Simulation summary

Calculations on an H atom (neighbours Zn at 1.64 Å (which has 2 O), In at 2.01 Å (4 O); nearest O at 2.74 and 2.80 Å) at an O vacancy holding one H (charge 0; as H on metal; the missing O was bonded to 1 In and 2 Zn; nearest metals Zn at 1.5 Å, Zn at 2.2 Å, In at 2.3 Å, Ga at 3.0 Å and Zn at 3.4 Å) in low-density amorphous structure of InGaZnO$_{4}$ at 5.53 grams per cubic centimetre with HSE06 on r²SCAN geometries (remark: a learned potential made the glass; it may ionize in a larger cell; this form is never the stable one in HSE06) yield a s-like net spin within the atom's PAW radius of 0.033 electrons.